Calculated properties

DFT (PBEsol) predicts that Fe2Mn2Pd3 (R3m) (remark: not the ground state) has a density of states within about 0.2 eV of the Fermi level of 0.804 states/eV per atom, a spin polarisation near the Fermi level of -3.61 % and a largest spin moment on one atom of 3.368 μB.
mBEEF predicts that Cu8SnGe (P422, tetragonal) (uniaxial strain ε = +1% along [110]) has a density of states within about 0.2 eV of the Fermi level of 0.245 states/eV per atom.
rev-vdW-DF2 predicts that Co2S (Cmcm, orthorhombic) (shear strain of +4.5% between the [001] and [100] directions) has a density of states within about 0.2 eV of the Fermi level of 1.053 states/eV per atom, an energy relative to the unstrained cell of 10.45 meV/atom and a shear stress of 5.339 GPa.
DFT (PBEsol) gives Ti2Co3Al (P4/mmm, tetragonal) (biaxially strained by -1.5% in the (001) plane) a density of states within about 0.2 eV of the Fermi level of 0.862 states/eV per atom, a spin polarisation near the Fermi level of 12.69 %, a largest spin moment on one atom of 0.787 μB, a magnetocrystalline anisotropy (positive for an easy axis) of -0.005 meV/atom, a magnetocrystalline anisotropy per volume (positive for an easy axis) of -0.066 MJ/m³ and an orbital moment of the most magnetic element of 0.017 μB.
HISS+SOC gives YPt2Ge2 (P4/nmm, tetragonal) (at 3 GPa) a density of states within about 0.2 eV of the Fermi level of 0.384 states/eV per atom.
DFT (PBEsol) gives Sr2Cu2Al (R-3m, rhombohedral) (biaxially strained by +1.2% in the (0001) plane) a density of states within about 0.2 eV of the Fermi level of 0.676 states/eV per atom, an energy relative to the unstrained cell of 3.123 meV/atom and a mean in-plane stress, positive in tension of 1.359 GPa.
DFT-LDA gives Fe2NiSn3 (Cmmm, orthorhombic) a density of states within about 0.2 eV of the Fermi level of 0.767 states/eV per atom, a spin polarisation near the Fermi level of -25.03 % and a largest spin moment on one atom of 1.142 μB.
AM05 gives Y2TeS (P63/mmc, hexagonal) a density of states within about 0.2 eV of the Fermi level of 0.285 states/eV per atom.